Calculated properties

- ZnY2Se4 spinel: r2SCAN+rVV10 bulk modulus 63 GPa
- Cu2Sc6O (space group No. 14): r2SCAN+rVV10 calculated band gap 0.00 eV
- CaV3O7 (space group Pnma): r2SCAN+U formation energy -2.72 eV per atom
- Cd2Sr2P2Se (space group No. 166): DFT-r2SCAN bulk modulus 54 GPa
- Cs6K2Au5Br3 (space group P4/mmm): r2SCAN+rVV10 density 6.15 g/cm³, energy above competing phases 14 meV/atom, cohesive energy 2.83 eV/atom
- sodium cuprate(III) (space group No. 12): r2SCAN+U+rVV10 shear modulus 51 GPa, Young's modulus 127 GPa
- FeTcTi2 (111) surface (space group No. 123): DFT-r2SCAN work function 4.01 eV
- In3Ir (space group No. 62): DFT-r2SCAN formation energy -0.27 eV per atom
- SnCaS2 (space group No. 166): r2SCAN+rVV10 net magnetic moment 0.00 μB per atom
- KSmTe2 (space group R-3m): r2SCAN+rVV10 shear modulus 20 GPa, Young's modulus 49 GPa
- Rh2Ge3Te3 (010) surface (space group No. 29): r2SCAN+rVV10 surface energy 0.19 J/m²
- Tl2Ge6S7 (space group No. 8): vdW-DF3-opt2 density 5.35 g/cm³, energy above competing phases 48 meV/atom